crystal, space group, case, functional, remark, formation enthalpy [eV]
ordered Ge₀.₅Si₀.₅O₂, Cmmm, "neutral Ge vacancy defect (Vac_Ge), 24-atom host supercell, chemical potentials taken from the elemental phases", MACE-MPA-0 (machine-learned potential), -, 10.1
AlYO₃, Imma, "neutral Li at an interstitial site (Liᵢ), 40-atom host supercell, chemical potentials taken from the elemental phases", DFT (PBEsol), -, 3.8
WSiC₂, R3m, "neutral C-on-Si antisite defect (C_Si), 28-atom host supercell, chemical potentials taken from the elemental phases", PET-OMAD-S (machine-learned potential), -, 2.9
W2S3Se, R3m, "neutral W vacancy (next to 3 S and 3 Se), 24-atom cell, from the pure elements", PET-OMat-S+D3(BJ) (machine-learned potential), -, 5.1
Cd3ZnS4, P-43m, "neutral Zn vacancy, 32-atom cell, from the pure elements", PET-OMat-S (machine-learned potential), -, 4.3
HfTi₂CN₂, I4/mmm, "neutral Hf-on-Ti antisite defect (Hf_Ti), 30-atom host supercell, chemical potentials taken from the elemental phases", DFT (PBEsol), doubtful, -0.2
Hf₈C₅, R3̄m, "neutral H at an interstitial site (Hᵢ), 26-atom cell, C-rich growth conditions", r2SCAN+rVV10, doubtful: it includes the strain energy of another functional's geometry, -0.8
NbZrCN, R3m, "neutral Nb vacancy defect (Vac_Nb), 28-atom host supercell, chemical potentials taken from the elemental phases", r2SCAN meta-GGA, -, 3.4
rock-salt PbSe, Fm3̄m, "neutral Se self-interstitial (Seᵢ), 32-atom cell, Pb-rich growth conditions", r2SCAN+rVV10, doubtful: it includes the strain energy of another functional's geometry, 3.2
Zr2Pt3S3Se7, P3m1, "neutral Zr vacancy (next to 6 Se), 45-atom cell, from the pure elements", r2SCAN+D3(BJ), -, 8.1
InScO₃, P6₃/mmc, "neutral In vacancy defect (Vac_In), 30-atom host supercell, chemical potentials taken from the elemental phases", r2SCAN meta-GGA, -, 9.2
Ge₄SSeTe₂, Pm, "neutral Te-on-Se antisite defect (Te_Se), 32-atom host supercell, chemical potentials taken from the elemental phases", DFT (PBE), doubtful: it includes the strain energy of another functional's geometry, 0.3